Computed values

| compound | space group | system | theory | remark | result | experimental value |
|---|---|---|---|---|---|---|
| Ga2AlPAs2 | Imm2 | neutral P monovacancy, 30-atom simulation cell, with respect to the elemental phases | PW91 | doubtful: it includes the strain energy of another functional's geometry | energy of formation 3.6 eV | - |
| gallium aluminum nitride (GaAl2N3) | P-3m1 | (11-20) surface plane, 7.3-Å-thick slab | DFT (r2SCAN) | - | mean nearest-neighbour distance 1.962 Å; z_max − z_min of the slab's atomic positions 5.791 Å; shortest interatomic distance d_min 1.907 Å | - |
| sinoite (Si2N2O) | - | neutral Si monovacancy, 30-atom simulation cell | r2SCAN+D3(BJ) | - | total magnetization of the cell 4 Bohr magnetons; maximum local spin moment 0.613 Bohr magnetons | - |
| Ga3AsP2O12 | C2 | - | PBE0@PBE | - | calculated band gap 6.5 eV | - |
| NiS | Fm-3m | (001) surface, 9.3 Å film | DFT (PBEsol) | - | D(E) averaged from about 0.2 eV below to about 0.2 eV above E_F 0.882 states/eV per atom | - |
| molybdenite (MoS2) | P63/mmc | W atom occupying a Mo lattice site, +2.4% (0001) epitaxial strain, dopant fraction 1/8 | PBE0@PBE | - | calculated largest spacing between adjacent energy levels near the Fermi level 1.752 eV; calculated HOMO-LUMO energy gap ΔE_HL 1.752 eV | - |
| Al3PAs2 | Cm | - | PET-OMAD-S (machine-learned potential) | - | formation energy -0.5 eV atom⁻¹ | - |
| Ga2AlAsSb2 | P3m1 | (11-20) surface plane, 6.4-Å-thick slab | SCAN | - | calculated direct band gap 0.548 eV | - |
| B1 RbCl | - | neutral Rb interstitial, 32-atom simulation cell | DFT (PBE) | doubtful: the moment doesn't fit the electron count, so bands are partly filled on this k-mesh | total magnetization of the cell 0.734 Bohr magnetons; maximum local spin moment 0.009 Bohr magnetons | - |
| aluminum gallium nitride (AlGa3N4) | P-43m | - | PBE0 | - | calculated band gap 4.4 eV | Al0.25Ga0.75N (alloy): optical gap = 4.2 eV (film, nanostructure, 10 K, approximate absorption edge, waveguide layer in GaN quantum dot heterostructure, photoluminescence excitation) |
| WRuO4 | P-421m | P substituting for O (next to 2 Ru and 1 W), 1 in 16 | DFT (r2SCAN) | - | substitution energy E_sub 4.1 eV | - |
| MoReSe4 | Pmma | sheet, 2 layers | PBE+D3(BJ) | - | work function 4.2 eV | - |